Calculated properties

| Formula | Symmetry | Case | Method | Result |
|---|---|---|---|---|
| Ba₃ZrTi₂O₉ | P4/mmm | - | PBE | heat of formation -3.14 eV per atom |
| MnFe₅Ni₆ | P4/mmm | (001)-plane biaxial strain: -3%, cell clamped out of plane | PBE | magnetic moment per atom 1.39 μ_B/atom |